the CdZn₃S₂Se₂(11-20) surface (space group P3m1, #156) (8.0 Å thick layer) was studied in PBE, where its mean distance to the nearest neighbour equals 2.382 Å, its distance between the film's outermost nuclei equals 7.050 Å and its shortest distance between two atoms equals 2.273 Å.

Within PBE, a (110)-oriented surface of Ru (ruthenium) (space group Fm-3m, #225) (6.7 Å thick layer) is found to have a mean distance to the nearest neighbour of 2.570 Å, a distance between the film's outermost nuclei of 5.100 Å and a shortest distance between two atoms of 2.550 Å.

A sheet of Al2SeS (space group R3m) (3 layers) was studied in PBE+D3(BJ), where its mean distance to the nearest neighbour equals 2.382 Å, its height between the outermost atoms equals 20.79 Å and its mean spacing of the layers equals 7.988 Å.

Within r²SCAN, a (001)-oriented surface of HfTiO₄ (hafnium titanate) (space group C2/m, #12) (13.1 Å thick layer) is found to have a mean distance to the nearest neighbour of 1.898 Å, a distance between the film's outermost nuclei of 11.27 Å and a shortest distance between two atoms of 1.791 Å.

Within PBE, a (010) film of NiCu2 (about 7 Å thick, with Ag for the outermost Cu) is found to have a mean distance to the nearest neighbour of 2.492 Å, a height between the outermost atoms of 6.035 Å and a distance from a replaced site to the nearest atom of the rest of the film of 2.500 Å.

the La₂SSe₂(11-20) surface (space group P-6m2, #187) (4.6 Å thick layer) was studied in PBE, where its mean distance to the nearest neighbour equals 2.820 Å, its distance between the film's outermost nuclei equals 3.463 Å and its shortest distance between two atoms equals 2.675 Å.

A freestanding sheet of NbMoS₄ (space group Cm, #8) (3L) was studied in PBE+D3(BJ), where its mean distance to the nearest neighbour equals 2.418 Å, its height between the outermost atoms equals 14.89 Å and its mean spacing of the layers equals 5.871 Å.

A film with its surfaces parallel to the (11-20) planes of InGaNAs (approximately 8 Å thick, indexed in the ordered unit cell, with P on the outermost As sites) was studied in PBE, where its mean distance to the nearest neighbour equals 2.085 Å, its height between the outermost atoms equals 6.540 Å and its distance from a replaced site to the nearest atom of the rest of the film equals 2.314 Å.

The (001) surface of NiNbO4 (space group P2/c) (7.5 Å film) was studied in r²SCAN, where its mean distance to the nearest neighbour equals 1.862 Å, its distance between the film's outermost nuclei equals 6.880 Å and its shortest distance between two atoms equals 1.829 Å.

the YRu₂P₂(100) surface (space group I4/mmm, #139) (10.0 Å thick layer) was studied in PBEsol, where its mean distance to the nearest neighbour equals 2.431 Å, its distance between the film's outermost nuclei equals 8.214 Å and its shortest distance between two atoms equals 2.251 Å.

the BaYAs(100) surface (space group I4/mmm, #139) (8.9 Å thick layer) was studied in PBE, where its mean distance to the nearest neighbour equals 3.089 Å, its distance between the film's outermost nuclei equals 11.65 Å and its shortest distance between two atoms equals 2.779 Å.

the InLiO(110) surface (space group P4/mmm, #123) (8.3 Å thick layer) was studied in LDA, where its mean distance to the nearest neighbour equals 2.068 Å, its distance between the film's outermost nuclei equals 6.753 Å and its shortest distance between two atoms equals 1.937 Å.

Within PBEsol, the fcc copper(111) surface (12.4 Å thick layer) is found to have a mean distance to the nearest neighbour of 2.522 Å, a distance between the film's outermost nuclei of 10.29 Å and a shortest distance between two atoms of 2.520 Å.

the MgNi₂Ga(110) surface (space group Fm-3m, #225) (6.2 Å thick layer) was studied in r²SCAN, where its mean distance to the nearest neighbour equals 2.458 Å, its distance between the film's outermost nuclei equals 4.818 Å and its shortest distance between two atoms equals 2.373 Å.

Within PBE, the TiVGe₂Si₂(110) surface (space group F222, #22) (6.3 Å thick layer) is found to have a mean distance to the nearest neighbour of 2.453 Å, a distance between the film's outermost nuclei of 5.923 Å and a shortest distance between two atoms of 2.400 Å.

Within PBE+D3(BJ), a sheet of SnZnSe2 (space group R3m) (1 layer) is found to have a mean distance to the nearest neighbour of 2.566 Å, a height between the outermost atoms of 4.908 Å and a lattice constant a of 3.997 Å.

Within PBE, the PbCdTe₂(10-10) surface (space group R-3m, #166) (5.2 Å thick layer) is found to have a mean distance to the nearest neighbour of 2.906 Å, a distance between the film's outermost nuclei of 4.683 Å and a shortest distance between two atoms of 2.789 Å.

Within PBEsol, the (100) surface of MgZn4O5 (space group I-4) (3.6 Å film) is found to have a mean distance to the nearest neighbour of 1.824 Å, a distance between the film's outermost nuclei of 2.273 Å and a shortest distance between two atoms of 1.808 Å.

Within r2SCAN+D3(BJ), a sheet of MnBi2Te4 (space group R-3m) (1 layer) is found to have a mean distance to the nearest neighbour of 2.985 Å, a height between the outermost atoms of 10.87 Å and a lattice constant a of 4.299 Å.

the CaCdPb(10-10) surface (space group P-62m, #189) (13.3 Å thick layer) was studied in PBEsol, where its mean distance to the nearest neighbour equals 3.062 Å, its distance between the film's outermost nuclei equals 12.02 Å and its shortest distance between two atoms equals 2.935 Å.

The (110) surface of VNiSi (space group F-43m) (3.8 Å film) was studied in PBEsol, where its mean distance to the nearest neighbour equals 2.253 Å, its distance between the film's outermost nuclei equals 1.956 Å and its shortest distance between two atoms equals 2.213 Å.

Within LDA, the Fe₂CoNiB₂(110) surface (space group Fmm2, #42) (7.0 Å thick layer) is found to have a mean distance to the nearest neighbour of 2.012 Å, a distance between the film's outermost nuclei of 6.244 Å and a shortest distance between two atoms of 1.915 Å.

The (11-20) surface of Pt2Ni2GeSi (space group P3m1) (7.8 Å film) was studied in PBEsol, where its mean distance to the nearest neighbour equals 2.338 Å, its distance between the film's outermost nuclei equals 6.220 Å and its shortest distance between two atoms equals 2.241 Å.

Within r²SCAN, the InBP₂(11-20) surface (space group R3m, #160) (5.4 Å thick layer) is found to have a mean distance to the nearest neighbour of 2.074 Å, a distance between the film's outermost nuclei of 4.344 Å and a shortest distance between two atoms of 1.903 Å.